Relaxed structures from a DFT study of O on C's site next to O on C's site in SiC (F-43m); 3C polytype

They can include metastable forms, forms that only their symmetry keeps from distorting, and reference structures, such as a clean host or a free molecule. Many lattices were held, and may come from another functional. Learned potentials proposed many of the starting structures, and made any amorphous part.

A supercell with the defect (43 C, 2 O and 45 Si atoms, charge +2), relaxed in r2SCAN:
90
Lattice="6.535 6.535 -4.3567 -6.535 4.3567 -6.535 -6.535 4.3567 6.535" pbc="T T T"
C -1.047 9.756 -9.841
Si -2.169 10.767 -8.787
C 1.136 9.753 -7.657
C -1.075 7.611 -7.625
C -3.236 9.792 -7.625
Si -4.33 6.535 -6.562
Si -4.331 10.905 -6.554
Si 0.018 6.541 -6.515
Si -2.179 8.678 -6.538
Si 2.225 8.674 -6.528
Si 0.075 10.763 -6.542
O -5.303 5.269 -5.586
C -5.435 9.8 -5.457
C -1.087 9.784 -5.476
C -3.192 12.019 -5.527
C -5.441 14.153 -5.456
C -1.084 5.482 -5.413
C -3.303 7.588 -5.43
C 1.114 7.623 -5.426
Si -4.303 4.295 -4.352
Si -0.002 4.362 -4.352
Si -4.392 8.695 -4.357
Si -6.529 10.881 -4.372
Si -2.166 10.902 -4.39
Si -4.323 13.065 -4.391
Si -2.174 6.542 -4.337
Si 2.193 6.516 -4.334
Si 0.009 8.7 -4.347
Si -7.051 6.782 -3.844
O -7.328 5.002 -3.56
C -1.1 3.276 -3.266
C -3.305 5.447 -3.29
C -1.091 7.624 -3.258
C -7.634 9.804 -3.269
C -3.267 9.793 -3.299
C 1.084 9.8 -3.271
C -5.411 11.963 -3.3
C 1.093 5.433 -3.249
C -5.495 7.604 -3.234
C 3.312 7.615 -3.21
Si -0.017 2.192 -2.181
Si -2.188 4.348 -2.176
Si 2.179 4.341 -2.172
Si -4.382 6.533 -2.18
Si -0.002 6.523 -2.169
Si -8.731 6.827 -2.169
Si -2.182 8.717 -2.187
Si 2.166 8.725 -2.159
Si -8.714 10.892 -2.179
Si -4.328 10.887 -2.19
Si -0.007 10.895 -2.181
Si -6.503 13.015 -2.202
Si -6.537 8.768 -2.12
C -1.061 1.093 -1.051
C -3.266 3.256 -1.081
C -5.503 5.437 -1.136
C -1.099 5.426 -1.084
C -3.28 7.623 -1.107
C 1.093 7.616 -1.092
C -9.816 9.807 -1.077
C -5.422 9.835 -1.08
C -1.085 9.797 -1.09
C -3.233 11.964 -1.087
C 1.074 3.239 -1.049
C -7.619 7.729 -0.989
Si -2.179 2.173 0.025
Si -4.378 4.349 -0.01
Si -0.009 4.34 0.034
Si -2.19 6.535 -0.022
Si -6.557 6.55 0.006
Si -4.354 8.716 -0.002
Si -0.003 8.697 -0.014
Si -2.16 10.874 0.008
Si -8.71 8.763 0.055
C -1.13 3.248 1.135
C -7.627 5.44 1.077
C -3.306 5.476 1.057
C -9.793 7.619 1.083
C -5.453 7.635 1.082
C -1.088 7.602 1.07
C -3.257 9.796 1.097
Si -2.175 8.676 2.146
Si 0 10.832 2.129
Si -2.251 4.411 2.171
Si -8.697 6.523 2.179
Si -4.379 6.552 2.171
C -3.378 3.374 3.257
C -5.483 5.483 3.263
C -3.267 7.62 3.269
Si -4.415 4.408 4.353

A supercell with the defect (43 C, 2 O and 45 Si atoms, charge +2), relaxed in HSE06:
90
Lattice="6.535 6.535 -4.3567 -6.535 4.3567 -6.535 -6.535 4.3567 6.535" pbc="T T T"
C -1.046 9.756 -9.841
Si -2.167 10.767 -8.786
C 1.136 9.753 -7.659
C -1.076 7.611 -7.625
C -3.236 9.791 -7.625
Si -4.331 6.532 -6.562
Si -4.331 10.904 -6.553
Si 0.018 6.542 -6.515
Si -2.181 8.676 -6.538
Si 2.224 8.675 -6.529
Si 0.074 10.763 -6.544
O -5.299 5.265 -5.59
C -5.435 9.8 -5.457
C -1.088 9.783 -5.476
C -3.191 12.02 -5.528
C -5.44 14.153 -5.457
C -1.084 5.483 -5.412
C -3.304 7.586 -5.429
C 1.115 7.624 -5.426
Si -4.303 4.295 -4.355
Si -0.001 4.362 -4.352
Si -4.393 8.695 -4.356
Si -6.529 10.881 -4.372
Si -2.166 10.901 -4.391
Si -4.322 13.064 -4.393
Si -2.174 6.543 -4.336
Si 2.194 6.517 -4.333
Si 0.009 8.701 -4.347
Si -7.055 6.781 -3.84
O -7.329 5.001 -3.559
C -1.1 3.277 -3.267
C -3.306 5.448 -3.29
C -1.09 7.624 -3.258
C -7.634 9.802 -3.269
C -3.267 9.793 -3.299
C 1.084 9.8 -3.271
C -5.41 11.962 -3.301
C 1.093 5.433 -3.249
C -5.497 7.604 -3.233
C 3.312 7.615 -3.21
Si -0.018 2.193 -2.181
Si -2.189 4.348 -2.177
Si 2.179 4.34 -2.171
Si -4.382 6.534 -2.179
Si -0.002 6.523 -2.169
Si -8.733 6.83 -2.167
Si -2.181 8.718 -2.187
Si 2.166 8.725 -2.16
Si -8.713 10.891 -2.18
Si -4.327 10.887 -2.19
Si -0.007 10.895 -2.181
Si -6.503 13.014 -2.202
Si -6.536 8.769 -2.119
C -1.061 1.094 -1.051
C -3.266 3.257 -1.081
C -5.504 5.437 -1.136
C -1.099 5.426 -1.084
C -3.28 7.624 -1.107
C 1.093 7.616 -1.092
C -9.815 9.806 -1.078
C -5.421 9.836 -1.079
C -1.085 9.797 -1.089
C -3.233 11.965 -1.087
C 1.073 3.238 -1.049
C -7.619 7.73 -0.988
Si -2.179 2.173 0.025
Si -4.379 4.349 -0.01
Si -0.01 4.34 0.035
Si -2.19 6.535 -0.022
Si -6.557 6.55 0.006
Si -4.354 8.717 -0.002
Si -0.002 8.696 -0.014
Si -2.16 10.875 0.009
Si -8.709 8.764 0.055
C -1.131 3.248 1.136
C -7.627 5.44 1.077
C -3.307 5.476 1.057
C -9.792 7.618 1.082
C -5.453 7.635 1.081
C -1.087 7.602 1.07
C -3.256 9.797 1.098
Si -2.174 8.676 2.146
Si 0.003 10.832 2.129
Si -2.253 4.412 2.17
Si -8.696 6.523 2.179
Si -4.379 6.552 2.171
C -3.378 3.375 3.256
C -5.484 5.484 3.263
C -3.267 7.62 3.27
Si -4.416 4.409 4.352

A supercell with the defect (43 C, 2 O and 45 Si atoms, charge +2), relaxed in PBEsol:
90
Lattice="6.535 6.535 -4.3567 -6.535 4.3567 -6.535 -6.535 4.3567 6.535" pbc="T T T"
C -1.048 9.757 -9.839
Si -2.175 10.767 -8.786
C 1.134 9.753 -7.657
C -1.075 7.61 -7.626
C -3.24 9.789 -7.623
Si -4.333 6.535 -6.56
Si -4.333 10.903 -6.552
Si 0.019 6.541 -6.516
Si -2.181 8.675 -6.538
Si 2.224 8.675 -6.528
Si 0.073 10.762 -6.535
O -5.314 5.28 -5.576
C -5.435 9.801 -5.458
C -1.09 9.781 -5.472
C -3.19 12.017 -5.529
C -5.439 14.153 -5.456
C -1.083 5.482 -5.414
C -3.302 7.587 -5.429
C 1.115 7.623 -5.426
Si -4.305 4.296 -4.351
Si -0.001 4.362 -4.353
Si -4.39 8.696 -4.356
Si -6.529 10.88 -4.372
Si -2.167 10.901 -4.389
Si -4.321 13.063 -4.393
Si -2.173 6.543 -4.336
Si 2.194 6.517 -4.333
Si 0.009 8.7 -4.346
Si -7.042 6.789 -3.853
O -7.339 5.003 -3.548
C -1.1 3.278 -3.268
C -3.304 5.448 -3.289
C -1.09 7.624 -3.257
C -7.633 9.8 -3.27
C -3.266 9.794 -3.299
C 1.084 9.8 -3.271
C -5.41 11.962 -3.301
C 1.093 5.433 -3.249
C -5.488 7.605 -3.237
C 3.31 7.616 -3.211
Si -0.019 2.193 -2.183
Si -2.189 4.349 -2.177
Si 2.178 4.339 -2.171
Si -4.379 6.534 -2.178
Si -0.002 6.524 -2.169
Si -8.734 6.819 -2.167
Si -2.181 8.719 -2.186
Si 2.165 8.724 -2.162
Si -8.713 10.89 -2.179
Si -4.327 10.887 -2.19
Si -0.006 10.895 -2.181
Si -6.504 13.015 -2.202
Si -6.535 8.765 -2.122
C -1.063 1.095 -1.053
C 1.073 3.24 -1.051
C -3.267 3.258 -1.082
C -5.503 5.438 -1.134
C -1.099 5.427 -1.085
C -3.279 7.625 -1.106
C 1.093 7.615 -1.091
C -9.816 9.804 -1.077
C -5.421 9.835 -1.081
C -1.084 9.797 -1.089
C -3.232 11.965 -1.087
C -7.616 7.724 -0.99
Si -2.181 2.174 0.021
Si -4.378 4.35 -0.011
Si -0.009 4.341 0.032
Si -6.555 6.549 0.007
Si -2.188 6.536 -0.022
Si -4.354 8.717 -0.002
Si -0.002 8.697 -0.013
Si -2.159 10.875 0.009
Si -8.71 8.762 0.054
C -1.127 3.249 1.127
C -7.627 5.439 1.077
C -3.306 5.476 1.056
C -9.794 7.618 1.081
C -5.452 7.635 1.081
C -1.087 7.602 1.071
C -3.257 9.798 1.097
Si -2.174 8.677 2.146
Si -0.002 10.834 2.131
Si -2.249 4.408 2.169
Si -8.697 6.524 2.178
Si -4.377 6.552 2.171
C -3.376 3.37 3.254
C -5.483 5.484 3.262
C -3.266 7.619 3.27
Si -4.415 4.408 4.353

A supercell with the defect (43 C, 2 O and 45 Si atoms, charge +2), relaxed in RPBE:
90
Lattice="6.535 6.535 -4.3567 -6.535 4.3567 -6.535 -6.535 4.3567 6.535" pbc="T T T"
C -1.048 9.756 -9.84
Si -2.178 10.765 -8.787
C 1.135 9.752 -7.656
C -1.075 7.61 -7.626
C -3.241 9.789 -7.623
Si -4.331 6.538 -6.562
Si -4.332 10.904 -6.553
Si 0.019 6.541 -6.516
Si -2.18 8.675 -6.538
Si 2.224 8.674 -6.528
Si 0.075 10.76 -6.532
O -5.318 5.286 -5.571
C -5.434 9.801 -5.458
C -1.09 9.78 -5.472
C -3.187 12.018 -5.532
C -5.439 14.152 -5.456
C -1.083 5.482 -5.414
C -3.301 7.588 -5.429
C 1.114 7.623 -5.426
Si -0.001 4.362 -4.353
Si -4.389 8.697 -4.357
Si -6.528 10.88 -4.372
Si -2.166 10.901 -4.39
Si -4.32 13.063 -4.395
Si -4.303 4.295 -4.348
Si -2.174 6.543 -4.336
Si 2.194 6.517 -4.333
Si 0.008 8.699 -4.346
Si -7.045 6.797 -3.85
O -7.345 5.006 -3.543
C -1.1 3.277 -3.268
C -3.303 5.448 -3.288
C -1.09 7.624 -3.257
C -7.633 9.8 -3.27
C -3.266 9.795 -3.299
C 1.083 9.8 -3.272
C -5.409 11.962 -3.302
C 1.093 5.433 -3.249
C -5.486 7.606 -3.238
C 3.309 7.616 -3.212
Si -0.019 2.193 -2.182
Si -2.188 4.349 -2.177
Si 2.178 4.339 -2.172
Si -4.379 6.534 -2.178
Si -0.002 6.523 -2.169
Si -8.731 6.823 -2.17
Si -2.181 8.718 -2.186
Si 2.164 8.724 -2.162
Si -8.713 10.89 -2.179
Si -4.327 10.887 -2.19
Si -0.006 10.894 -2.181
Si -6.504 13.015 -2.202
Si -6.535 8.764 -2.123
C -1.064 1.094 -1.053
C 1.073 3.24 -1.052
C -3.267 3.258 -1.081
C -5.502 5.438 -1.133
C -1.098 5.427 -1.085
C -3.279 7.624 -1.107
C 1.093 7.615 -1.092
C -9.815 9.804 -1.078
C -5.42 9.835 -1.081
C -1.084 9.797 -1.089
C -3.233 11.964 -1.088
C -7.615 7.724 -0.989
Si -2.181 2.173 0.022
Si -4.378 4.349 -0.01
Si -0.009 4.342 0.031
Si -6.554 6.549 0.008
Si -2.189 6.536 -0.022
Si -4.354 8.717 -0.002
Si -0.002 8.697 -0.014
Si -2.16 10.875 0.009
Si -8.71 8.762 0.054
C -1.125 3.25 1.125
C -7.627 5.439 1.078
C -3.305 5.476 1.056
C -9.794 7.617 1.081
C -5.452 7.635 1.082
C -1.087 7.602 1.071
C -3.257 9.797 1.097
Si -2.175 8.676 2.146
Si -0.004 10.832 2.129
Si -2.249 4.408 2.169
Si -8.697 6.524 2.179
Si -4.377 6.551 2.172
C -3.378 3.369 3.253
C -5.483 5.483 3.262
C -3.266 7.619 3.27
Si -4.415 4.408 4.353
